DFT results

crystal & symmetry & system & functional & remark & shortest interatomic distance d_min [Å] \\
\hline
AlFeCo2 (110) surface & Fm-3m, #225 & 4.0 Å slab & PBEsol & doubtful & 2.318 \\
ordered Hf0.5Ti0.5O2 & P2/c, #13 & - & PBEsol & - & 1.914 \\